Relaxed structures from a DFT study of the reaction Sb(CH3)3(g) → Sb(CH3)2* + CH3* (dissociative adsorption) at the two atoms of one dimer (bare Ge and bare Ge) on otherwise H-covered Ge(001)-2×1

They can include metastable forms and reference structures, such as a clean host or a free molecule. Learned potentials proposed many of the starting structures, and made any amorphous part.

A slab (C3Ge112H55Sb), relaxed in r2SCAN+rVV10 with the first 64 atoms held:
171
Lattice="16.001 0 0 0 16.001 0 0 0 27.5" pbc="T T F"
H 2 0.829 6
H 6 0.829 6
H 10.001 0.829 6
H 14.001 0.829 6
H 2 3.171 6
H 6 3.171 6
H 10.001 3.171 6
H 14.001 3.171 6
H 2 4.829 6
H 6 4.829 6
H 10.001 4.829 6
H 14.001 4.829 6
H 2 7.171 6
H 6 7.171 6
H 10.001 7.171 6
H 14.001 7.171 6
H 2 8.83 6
H 6 8.83 6
H 10.001 8.83 6
H 14.001 8.83 6
H 2 11.172 6
H 6 11.172 6
H 10.001 11.172 6
H 14.001 11.172 6
H 2 12.83 6
H 6 12.83 6
H 10.001 12.83 6
H 14.001 12.83 6
H 2 15.172 6
H 6 15.172 6
H 10.001 15.172 6
H 14.001 15.172 6
Ge 2 2 7
Ge 6 2 7
Ge 10.001 2 7
Ge 14.001 2 7
Ge 2 6 7
Ge 6 6 7
Ge 10.001 6 7
Ge 14.001 6 7
Ge 2 10.001 7
Ge 6 10.001 7
Ge 10.001 10.001 7
Ge 14.001 10.001 7
Ge 2 14.001 7
Ge 6 14.001 7
Ge 10.001 14.001 7
Ge 14.001 14.001 7
Ge 0 2 8.414
Ge 4 2 8.414
Ge 8.001 2 8.414
Ge 12.001 2 8.414
Ge 0 6 8.414
Ge 4 6 8.414
Ge 8.001 6 8.414
Ge 12.001 6 8.414
Ge 0 10.001 8.414
Ge 4 10.001 8.414
Ge 8.001 10.001 8.414
Ge 12.001 10.001 8.414
Ge 0 14.001 8.414
Ge 4 14.001 8.414
Ge 8.001 14.001 8.414
Ge 12.001 14.001 8.414
Ge 4.033 0 9.823
Ge 7.972 0 9.823
Ge 12.034 0 9.82
Ge 15.97 0 9.821
Ge 4.029 4 9.821
Ge 7.975 4.002 9.825
Ge 12.033 3.999 9.822
Ge 15.963 4.002 9.824
Ge 4.027 8 9.821
Ge 7.974 8.001 9.82
Ge 12.034 8 9.823
Ge 15.962 8.001 9.823
Ge 4.03 12.001 9.821
Ge 7.975 11.999 9.826
Ge 12.033 12.002 9.822
Ge 15.963 12 9.824
Ge 2 0 11.148
Ge 10.004 0 11.148
Ge 1.997 3.999 11.146
Ge 1.996 8 11.146
Ge 10.001 8 11.149
Ge 1.997 12.001 11.146
Ge 10.007 4.004 11.156
Ge 10.008 11.997 11.156
Ge 6.003 0 11.32
Ge 14.003 0 11.318
Ge 6 3.996 11.315
Ge 13.995 4.009 11.327
Ge 6 8.001 11.31
Ge 14.001 8 11.327
Ge 6 12.005 11.316
Ge 13.995 11.992 11.327
Ge 1.999 2 12.512
Ge 10.008 1.999 12.511
Ge 1.989 6 12.51
Ge 10.038 6.008 12.52
Ge 1.99 10.001 12.51
Ge 10.038 9.993 12.52
Ge 1.999 14 12.511
Ge 10.008 14.002 12.511
Ge 6.004 2.001 12.784
Ge 13.997 2 12.776
Ge 5.994 6.002 12.769
Ge 13.96 6.005 12.798
Ge 5.994 9.999 12.77
Ge 13.961 9.995 12.797
Ge 6.004 14.001 12.784
Ge 13.997 14.001 12.776
Ge 8.121 5.984 14.041
Ge 8.121 10.017 14.041
Ge 0.113 2 14.068
Ge 3.883 1.998 14.069
Ge 8.125 1.999 14.07
Ge 11.887 2.009 14.075
Ge 0.097 5.998 14.058
Ge 3.877 5.997 14.066
Ge 11.87 6.13 14.142
Ge 11.871 9.872 14.141
Ge 0.097 10.003 14.058
Ge 3.877 10.003 14.067
Ge 0.113 14.001 14.067
Ge 3.883 14.002 14.069
Ge 8.125 14.003 14.07
Ge 11.887 13.993 14.074
Ge 8.946 8.001 15.196
Ge 0.749 0 15.329
Ge 3.244 0 15.331
Ge 8.763 0.001 15.332
Ge 11.26 0 15.33
Ge 0.743 4.004 15.326
Ge 3.239 3.997 15.327
Ge 8.79 4.001 15.314
Ge 11.287 4.041 15.303
Ge 0.724 8 15.317
Ge 3.216 8 15.314
Ge 0.742 11.997 15.325
Ge 3.238 12.004 15.328
Ge 8.791 12.001 15.313
Ge 11.288 11.96 15.302
Ge 11.464 8.001 15.792
H 5.684 9.872 16.735
H 3.781 0 16.775
H 8.223 0 16.775
H 11.786 0 16.777
H 0.216 4.001 16.773
H 3.776 4.004 16.773
H 8.247 4.004 16.759
H 11.77 3.992 16.767
H 5.688 6.124 16.791
H 0.211 8 16.768
H 3.732 7.999 16.77
H 0.215 11.998 16.772
H 3.774 11.999 16.774
H 8.25 11.996 16.76
H 11.769 12.01 16.767
H 0.216 15.999 16.773
Sb 7.505 8.011 17.435
C 6.21 6.34 17.722
C 6.191 9.675 17.678
H 6.808 5.479 18.011
H 6.779 10.545 17.963
H 5.459 9.437 18.448
H 5.489 6.585 18.501
H 9.228 7.158 19.319
C 8.588 8.037 19.275
H 9.205 8.932 19.306
H 7.884 8.034 20.106

A slab (C3Ge112H55Sb), relaxed in r2SCAN+rVV10 with the first 64 atoms held:
171
Lattice="16.001 0 0 0 16.001 0 0 0 27.5" pbc="T T F"
H 2 0.829 6
H 6 0.829 6
H 10.001 0.829 6
H 14.001 0.829 6
H 2 3.171 6
H 6 3.171 6
H 10.001 3.171 6
H 14.001 3.171 6
H 2 4.829 6
H 6 4.829 6
H 10.001 4.829 6
H 14.001 4.829 6
H 2 7.171 6
H 6 7.171 6
H 10.001 7.171 6
H 14.001 7.171 6
H 2 8.83 6
H 6 8.83 6
H 10.001 8.83 6
H 14.001 8.83 6
H 2 11.172 6
H 6 11.172 6
H 10.001 11.172 6
H 14.001 11.172 6
H 2 12.83 6
H 6 12.83 6
H 10.001 12.83 6
H 14.001 12.83 6
H 2 15.172 6
H 6 15.172 6
H 10.001 15.172 6
H 14.001 15.172 6
Ge 2 2 7
Ge 6 2 7
Ge 10.001 2 7
Ge 14.001 2 7
Ge 2 6 7
Ge 6 6 7
Ge 10.001 6 7
Ge 14.001 6 7
Ge 2 10.001 7
Ge 6 10.001 7
Ge 10.001 10.001 7
Ge 14.001 10.001 7
Ge 2 14.001 7
Ge 6 14.001 7
Ge 10.001 14.001 7
Ge 14.001 14.001 7
Ge 0 2 8.414
Ge 4 2 8.414
Ge 8.001 2 8.414
Ge 12.001 2 8.414
Ge 0 6 8.414
Ge 4 6 8.414
Ge 8.001 6 8.414
Ge 12.001 6 8.414
Ge 0 10.001 8.414
Ge 4 10.001 8.414
Ge 8.001 10.001 8.414
Ge 12.001 10.001 8.414
Ge 0 14.001 8.414
Ge 4 14.001 8.414
Ge 8.001 14.001 8.414
Ge 12.001 14.001 8.414
Ge 4.031 0 9.822
Ge 7.972 0 9.822
Ge 12.036 0 9.82
Ge 15.969 0 9.822
Ge 4.03 4 9.821
Ge 7.974 4.001 9.824
Ge 12.033 4 9.822
Ge 15.965 4.001 9.823
Ge 4.028 8 9.822
Ge 7.974 8.001 9.821
Ge 12.033 8 9.826
Ge 15.963 8.001 9.822
Ge 4.03 12.001 9.822
Ge 7.974 12 9.825
Ge 12.033 12.001 9.822
Ge 15.965 12.001 9.822
Ge 2 0 11.149
Ge 10.006 0 11.146
Ge 1.998 4 11.147
Ge 1.996 8 11.146
Ge 1.998 12.001 11.147
Ge 10.005 4.003 11.154
Ge 9.999 8.001 11.154
Ge 10.005 11.997 11.154
Ge 6.001 0 11.318
Ge 14.002 0.001 11.32
Ge 6.001 3.998 11.316
Ge 13.998 4.006 11.324
Ge 6.001 8.001 11.312
Ge 14.001 8 11.327
Ge 6.001 12.002 11.317
Ge 13.998 11.995 11.323
Ge 1.999 2.001 12.512
Ge 10.01 1.998 12.509
Ge 1.992 6 12.51
Ge 10.031 6.004 12.524
Ge 1.992 10.001 12.51
Ge 10.03 9.997 12.525
Ge 1.999 14 12.512
Ge 10.01 14.002 12.508
Ge 6.001 2 12.78
Ge 13.997 2.002 12.779
Ge 5.992 6.004 12.774
Ge 13.97 6 12.793
Ge 5.992 9.998 12.775
Ge 13.97 10.001 12.791
Ge 6.001 14.001 12.78
Ge 13.997 14 12.777
Ge 0.115 2.001 14.069
Ge 3.883 1.999 14.07
Ge 8.123 1.994 14.06
Ge 11.886 2.009 14.078
Ge 0.102 5.998 14.061
Ge 3.877 5.999 14.067
Ge 8.115 5.976 14.057
Ge 11.879 6.114 14.127
Ge 11.879 9.887 14.126
Ge 0.101 10.002 14.06
Ge 3.877 10.002 14.068
Ge 8.115 10.026 14.059
Ge 0.114 14.001 14.068
Ge 3.882 14.001 14.07
Ge 8.123 14.007 14.061
Ge 11.886 13.992 14.076
Ge 8.97 8.001 15.169
Ge 0.75 0 15.329
Ge 3.245 0 15.33
Ge 8.76 0 15.328
Ge 11.256 -0.001 15.33
Ge 0.747 4.004 15.327
Ge 3.243 4 15.329
Ge 8.78 3.987 15.316
Ge 11.28 4.039 15.309
Ge 0.732 8.001 15.32
Ge 3.226 8 15.318
Ge 0.744 11.998 15.326
Ge 3.239 12.002 15.329
Ge 8.782 12.014 15.317
Ge 11.283 11.962 15.308
Ge 11.483 8.001 15.736
H 8.205 3.976 16.749
H 0.217 -0.001 16.773
H 3.781 0 16.774
H 8.216 0 16.769
H 11.781 -0.001 16.778
H 0.218 4.001 16.773
H 3.785 4.007 16.772
H 11.766 3.997 16.774
H 0.21 8 16.768
H 3.749 8 16.769
H 0.214 11.999 16.772
H 3.774 11.998 16.775
H 8.208 12.023 16.751
H 11.773 12.007 16.771
Sb 8.273 8.001 17.733
H 5.765 7.107 18.2
H 5.758 8.883 18.179
H 10.204 6.289 18.45
H 10.179 9.765 18.417
H 8.639 5.443 18.508
C 6.288 8.001 18.533
H 8.588 10.552 18.547
C 9.164 6.361 18.763
C 9.153 9.648 18.763
H 6.357 8.015 19.621
H 9.104 6.547 19.835
H 9.138 9.438 19.832

A slab (C3Ge112H55Sb), relaxed in r2SCAN+rVV10 with the first 64 atoms held:
171
Lattice="16.001 0 0 0 16.001 0 0 0 27.5" pbc="T T F"
H 2 0.829 6
H 6 0.829 6
H 10.001 0.829 6
H 14.001 0.829 6
H 2 3.171 6
H 6 3.171 6
H 10.001 3.171 6
H 14.001 3.171 6
H 2 4.829 6
H 6 4.829 6
H 10.001 4.829 6
H 14.001 4.829 6
H 2 7.171 6
H 6 7.171 6
H 10.001 7.171 6
H 14.001 7.171 6
H 2 8.83 6
H 6 8.83 6
H 10.001 8.83 6
H 14.001 8.83 6
H 2 11.172 6
H 6 11.172 6
H 10.001 11.172 6
H 14.001 11.172 6
H 2 12.83 6
H 6 12.83 6
H 10.001 12.83 6
H 14.001 12.83 6
H 2 15.172 6
H 6 15.172 6
H 10.001 15.172 6
H 14.001 15.172 6
Ge 2 2 7
Ge 6 2 7
Ge 10.001 2 7
Ge 14.001 2 7
Ge 2 6 7
Ge 6 6 7
Ge 10.001 6 7
Ge 14.001 6 7
Ge 2 10.001 7
Ge 6 10.001 7
Ge 10.001 10.001 7
Ge 14.001 10.001 7
Ge 2 14.001 7
Ge 6 14.001 7
Ge 10.001 14.001 7
Ge 14.001 14.001 7
Ge 0 2 8.414
Ge 4 2 8.414
Ge 8.001 2 8.414
Ge 12.001 2 8.414
Ge 0 6 8.414
Ge 4 6 8.414
Ge 8.001 6 8.414
Ge 12.001 6 8.414
Ge 0 10.001 8.414
Ge 4 10.001 8.414
Ge 8.001 10.001 8.414
Ge 12.001 10.001 8.414
Ge 0 14.001 8.414
Ge 4 14.001 8.414
Ge 8.001 14.001 8.414
Ge 12.001 14.001 8.414
Ge 4.028 0 9.821
Ge 7.966 0 9.819
Ge 12.032 0 9.822
Ge 15.968 0 9.822
Ge 4.032 4 9.821
Ge 7.972 4.001 9.822
Ge 12.032 4.001 9.824
Ge 15.968 4.001 9.823
Ge 4.032 8 9.821
Ge 7.971 8.001 9.822
Ge 12.034 8 9.824
Ge 15.968 8.001 9.824
Ge 4.032 12.001 9.821
Ge 7.972 12.001 9.821
Ge 12.032 12 9.824
Ge 15.968 12.001 9.823
Ge 9.997 0 11.143
Ge 1.999 3.999 11.148
Ge 2.001 8 11.148
Ge 2 12.001 11.148
Ge 1.998 0 11.15
Ge 10.001 4.005 11.153
Ge 10.003 8.001 11.15
Ge 10.001 11.997 11.152
Ge 5.997 0 11.316
Ge 14.001 0 11.321
Ge 6.002 3.999 11.315
Ge 14.001 4.003 11.324
Ge 6.001 8 11.317
Ge 14.001 8.001 11.327
Ge 6.002 12.002 11.315
Ge 14.001 11.997 11.324
Ge 1.998 2 12.513
Ge 9.996 1.999 12.506
Ge 2.003 5.999 12.51
Ge 10.002 6.006 12.52
Ge 2.004 10.001 12.511
Ge 10.002 9.996 12.519
Ge 1.997 14 12.513
Ge 9.996 14.003 12.506
Ge 5.997 1.999 12.776
Ge 13.999 2.001 12.783
Ge 6.01 5.998 12.774
Ge 13.998 6.002 12.794
Ge 6.01 10.003 12.774
Ge 13.998 10 12.794
Ge 5.997 14.002 12.776
Ge 13.999 14 12.783
Ge 0.116 2.001 14.075
Ge 3.882 1.999 14.07
Ge 8.113 1.998 14.065
Ge 11.877 1.997 14.065
Ge 0.124 6.001 14.075
Ge 3.894 5.993 14.06
Ge 8.118 6.017 14.074
Ge 11.88 6.017 14.09
Ge 0.125 9.999 14.075
Ge 3.894 10.007 14.061
Ge 8.119 9.985 14.073
Ge 11.879 9.985 14.088
Ge 0.116 13.999 14.075
Ge 3.882 14.001 14.07
Ge 8.112 14.003 14.065
Ge 11.877 14.003 14.066
Ge 0.753 0 15.334
Ge 3.248 -0.001 15.331
Ge 8.747 0 15.328
Ge 11.242 0 15.329
Ge 0.756 4.001 15.337
Ge 3.252 4 15.33
Ge 8.74 4.002 15.318
Ge 11.232 3.996 15.319
Ge 0.789 7.999 15.327
Ge 3.277 8 15.313
Ge 0.756 11.999 15.337
Ge 3.252 12 15.331
Ge 8.739 11.999 15.317
Ge 11.232 12.005 15.319
Ge 8.747 8.001 15.372
Ge 11.258 8.002 15.408
H 14.094 6.506 16.493
H 14.113 9.475 16.458
H 0.219 -0.001 16.777
H 3.786 0 16.773
H 8.21 0 16.77
H 11.779 0 16.772
H 0.222 4.005 16.78
H 3.792 4.004 16.772
H 8.213 3.991 16.765
H 11.735 3.956 16.774
H 0.299 7.997 16.783
H 3.807 8 16.759
H 0.222 11.995 16.78
H 3.792 11.998 16.772
H 8.213 12.008 16.764
H 11.733 12.045 16.774
H 6.913 8.017 17.136
C 8.002 8.003 17.192
C 13.69 6.431 17.503
C 13.713 9.579 17.467
H 13.216 5.461 17.637
H 13.255 10.559 17.579
H 8.324 7.108 17.725
H 8.347 8.885 17.731
Sb 12.257 8.02 17.87
H 14.5 6.542 18.224
H 14.523 9.472 18.188

A slab (C3Ge112H55Sb), relaxed in r2SCAN+rVV10 with the first 64 atoms held:
171
Lattice="16.001 0 0 0 16.001 0 0 0 27.5" pbc="T T F"
H 2 0.829 6
H 6 0.829 6
H 10.001 0.829 6
H 14.001 0.829 6
H 2 3.171 6
H 6 3.171 6
H 10.001 3.171 6
H 14.001 3.171 6
H 2 4.829 6
H 6 4.829 6
H 10.001 4.829 6
H 14.001 4.829 6
H 2 7.171 6
H 6 7.171 6
H 10.001 7.171 6
H 14.001 7.171 6
H 2 8.83 6
H 6 8.83 6
H 10.001 8.83 6
H 14.001 8.83 6
H 2 11.172 6
H 6 11.172 6
H 10.001 11.172 6
H 14.001 11.172 6
H 2 12.83 6
H 6 12.83 6
H 10.001 12.83 6
H 14.001 12.83 6
H 2 15.172 6
H 6 15.172 6
H 10.001 15.172 6
H 14.001 15.172 6
Ge 2 2 7
Ge 6 2 7
Ge 10.001 2 7
Ge 14.001 2 7
Ge 2 6 7
Ge 6 6 7
Ge 10.001 6 7
Ge 14.001 6 7
Ge 2 10.001 7
Ge 6 10.001 7
Ge 10.001 10.001 7
Ge 14.001 10.001 7
Ge 2 14.001 7
Ge 6 14.001 7
Ge 10.001 14.001 7
Ge 14.001 14.001 7
Ge 0 2 8.414
Ge 4 2 8.414
Ge 8.001 2 8.414
Ge 12.001 2 8.414
Ge 0 6 8.414
Ge 4 6 8.414
Ge 8.001 6 8.414
Ge 12.001 6 8.414
Ge 0 10.001 8.414
Ge 4 10.001 8.414
Ge 8.001 10.001 8.414
Ge 12.001 10.001 8.414
Ge 0 14.001 8.414
Ge 4 14.001 8.414
Ge 8.001 14.001 8.414
Ge 12.001 14.001 8.414
Ge 4.03 0 9.822
Ge 7.968 -0.001 9.821
Ge 12.032 -0.001 9.823
Ge 15.969 0 9.822
Ge 4.03 4 9.823
Ge 7.971 4.001 9.822
Ge 12.032 4.001 9.825
Ge 15.967 4.001 9.824
Ge 4.032 8 9.822
Ge 7.971 8 9.822
Ge 12.034 8 9.823
Ge 15.968 8 9.824
Ge 4.032 12.002 9.821
Ge 7.971 12.002 9.821
Ge 12.033 12.001 9.823
Ge 15.968 12 9.823
Ge 2.001 8.002 11.149
Ge 10.002 7.998 11.149
Ge 2 12.004 11.147
Ge 10.002 11.998 11.149
Ge 9.998 15.997 11.147
Ge 1.999 0.002 11.15
Ge 1.998 4.002 11.15
Ge 10.001 4.003 11.154
Ge 5.999 -0.001 11.318
Ge 14.001 -0.001 11.321
Ge 6 3.999 11.317
Ge 14 4.004 11.326
Ge 6.001 8.001 11.317
Ge 14.001 7.999 11.325
Ge 6.002 12.003 11.315
Ge 14 11.997 11.324
Ge 1.998 2.002 12.515
Ge 9.995 1.996 12.507
Ge 2.001 6.003 12.514
Ge 10.004 6.004 12.521
Ge 2.004 10.005 12.51
Ge 10.005 9.997 12.51
Ge 2 14.002 12.512
Ge 10 13.998 12.513
Ge 5.997 1.999 12.779
Ge 14 2 12.783
Ge 6.007 5.999 12.776
Ge 13.997 6.003 12.797
Ge 6.01 10.005 12.774
Ge 13.995 9.997 12.791
Ge 6.001 14 12.781
Ge 14 13.999 12.784
Ge 0.117 2.004 14.077
Ge 3.882 2.001 14.072
Ge 8.113 1.996 14.067
Ge 11.878 1.99 14.063
Ge 0.123 6.008 14.081
Ge 3.89 5.997 14.064
Ge 8.119 6.014 14.073
Ge 11.877 6.014 14.095
Ge 0.122 10.006 14.069
Ge 3.893 10.009 14.062
Ge 8.125 9.992 14.065
Ge 11.875 9.971 14.081
Ge 0.118 14.003 14.072
Ge 3.883 14.003 14.071
Ge 8.119 13.998 14.073
Ge 11.881 13.992 14.074
Ge 0.753 0.001 15.334
Ge 3.248 0.001 15.333
Ge 8.751 -0.001 15.332
Ge 0.755 4.005 15.339
Ge 3.251 4.002 15.332
Ge 8.74 4.001 15.321
Ge 11.233 3.987 15.318
Ge 0.783 8.015 15.329
Ge 3.273 8.005 15.318
Ge 0.755 12.003 15.334
Ge 3.251 12.002 15.332
Ge 8.755 11.993 15.327
Ge 11.252 11.986 15.33
Ge 11.246 15.995 15.331
Ge 8.729 8.006 15.368
Ge 11.247 7.998 15.414
H 14.242 6.662 16.457
H 0.219 -0.001 16.777
H 3.785 0.001 16.775
H 8.215 0 16.775
H 11.782 0.002 16.774
H 11.737 3.937 16.773
H 0.222 4.004 16.783
H 3.791 4.004 16.774
H 8.215 3.994 16.769
H 0.282 8.037 16.783
H 3.804 8.005 16.763
H 0.221 12 16.776
H 3.789 12.001 16.773
H 8.218 11.993 16.77
H 11.779 11.998 16.775
H 6.833 8.15 17.046
C 7.911 8.026 17.158
H 13.192 5.538 17.35
C 13.737 6.478 17.404
H 8.113 7.088 17.672
H 8.307 8.857 17.742
Sb 12.344 8.093 17.824
H 10.605 5.978 18.12
H 14.482 6.432 18.198
C 10.917 6.772 18.798
H 10.052 7.336 19.136
H 11.418 6.333 19.661

A slab (C3Ge112H55Sb), relaxed in r2SCAN+rVV10 with the first 64 atoms held:
171
Lattice="16.001 0 0 0 16.001 0 0 0 27.5" pbc="T T F"
H 2 0.829 6
H 6 0.829 6
H 10.001 0.829 6
H 14.001 0.829 6
H 2 3.171 6
H 6 3.171 6
H 10.001 3.171 6
H 14.001 3.171 6
H 2 4.829 6
H 6 4.829 6
H 10.001 4.829 6
H 14.001 4.829 6
H 2 7.171 6
H 6 7.171 6
H 10.001 7.171 6
H 14.001 7.171 6
H 2 8.83 6
H 6 8.83 6
H 10.001 8.83 6
H 14.001 8.83 6
H 2 11.172 6
H 6 11.172 6
H 10.001 11.172 6
H 14.001 11.172 6
H 2 12.83 6
H 6 12.83 6
H 10.001 12.83 6
H 14.001 12.83 6
H 2 15.172 6
H 6 15.172 6
H 10.001 15.172 6
H 14.001 15.172 6
Ge 2 2 7
Ge 6 2 7
Ge 10.001 2 7
Ge 14.001 2 7
Ge 2 6 7
Ge 6 6 7
Ge 10.001 6 7
Ge 14.001 6 7
Ge 2 10.001 7
Ge 6 10.001 7
Ge 10.001 10.001 7
Ge 14.001 10.001 7
Ge 2 14.001 7
Ge 6 14.001 7
Ge 10.001 14.001 7
Ge 14.001 14.001 7
Ge 0 2 8.414
Ge 4 2 8.414
Ge 8.001 2 8.414
Ge 12.001 2 8.414
Ge 0 6 8.414
Ge 4 6 8.414
Ge 8.001 6 8.414
Ge 12.001 6 8.414
Ge 0 10.001 8.414
Ge 4 10.001 8.414
Ge 8.001 10.001 8.414
Ge 12.001 10.001 8.414
Ge 0 14.001 8.414
Ge 4 14.001 8.414
Ge 8.001 14.001 8.414
Ge 12.001 14.001 8.414
Ge 4.032 0 9.822
Ge 7.968 0.001 9.82
Ge 12.032 0 9.822
Ge 15.971 0 9.821
Ge 4.03 4.001 9.823
Ge 7.967 3.999 9.82
Ge 12.031 4 9.823
Ge 15.968 4.001 9.822
Ge 4.031 8 9.824
Ge 7.969 8.002 9.822
Ge 12.033 8 9.823
Ge 15.97 8.001 9.823
Ge 4.032 12 9.823
Ge 7.972 12 9.824
Ge 12.032 12 9.823
Ge 15.969 12 9.824
Ge 2.001 -0.001 11.149
Ge 9.998 0.002 11.145
Ge 9.996 4 11.145
Ge 10.001 8.003 11.147
Ge 1.998 4.001 11.15
Ge 1.999 7.999 11.151
Ge 2 11.999 11.15
Ge 10.003 11.995 11.154
Ge 6.001 0 11.32
Ge 14.003 0.001 11.317
Ge 6 4.001 11.319
Ge 14 4.003 11.321
Ge 6.001 8.001 11.321
Ge 14.003 8.001 11.322
Ge 6.002 12.001 11.32
Ge 14 11.997 11.323
Ge 2.001 1.999 12.511
Ge 10 2.001 12.509
Ge 1.994 6 12.517
Ge 9.992 6.002 12.503
Ge 2.001 9.999 12.515
Ge 10.01 9.994 12.523
Ge 2 14 12.512
Ge 9.997 14.003 12.505
Ge 6.003 2.001 12.782
Ge 14.003 2 12.778
Ge 6.004 6 12.782
Ge 13.997 6.002 12.785
Ge 6.007 10.002 12.783
Ge 14 9.997 12.79
Ge 6 14.001 12.782
Ge 14.002 14.002 12.777
Ge 0.119 2 14.069
Ge 3.884 1.999 14.069
Ge 8.121 2.004 14.073
Ge 11.885 2.001 14.064
Ge 0.112 6.001 14.082
Ge 3.884 5.999 14.068
Ge 8.122 6.014 14.074
Ge 11.869 6.027 14.055
Ge 0.119 9.998 14.076
Ge 3.887 10.001 14.071
Ge 8.126 9.99 14.075
Ge 11.888 9.98 14.095
Ge 0.117 14.001 14.071
Ge 3.883 14.001 14.072
Ge 8.119 14.003 14.071
Ge 11.882 14.006 14.057
Ge 0.753 0 15.331
Ge 3.248 0 15.332
Ge 8.756 0.002 15.331
Ge 11.251 0.001 15.326
Ge 0.755 3.996 15.334
Ge 3.25 3.999 15.329
Ge 8.761 4.008 15.328
Ge 11.259 4.012 15.31
Ge 0.755 8 15.341
Ge 3.251 7.999 15.329
Ge 0.752 12.001 15.333
Ge 3.248 12 15.333
Ge 8.757 12 15.325
Ge 11.253 12.01 15.319
Ge 8.736 8.002 15.376
Ge 11.259 7.991 15.402
H 0.217 0.001 16.774
H 3.783 0.001 16.774
H 8.223 0.001 16.775
H 0.233 3.978 16.781
H 3.787 4 16.771
H 8.234 4.004 16.776
H 11.803 4.002 16.752
H 0.229 8.003 16.786
H 3.79 7.997 16.772
H 0.217 12.002 16.776
H 3.783 12.002 16.776
H 8.229 12.004 16.773
H 11.782 12.066 16.762
H 11.791 15.999 16.768
H 6.844 8.163 17.059
C 7.918 8.008 17.167
H 8.096 7.055 17.663
Sb 12.55 7.693 17.684
H 8.336 8.817 17.768
H 10.653 5.754 18.135
H 12.699 10.378 18.185
H 11.01 9.861 18.397
C 12.05 9.602 18.586
C 10.972 6.616 18.719
H 10.128 7.281 18.89
H 11.366 6.27 19.674
H 12.216 9.515 19.659
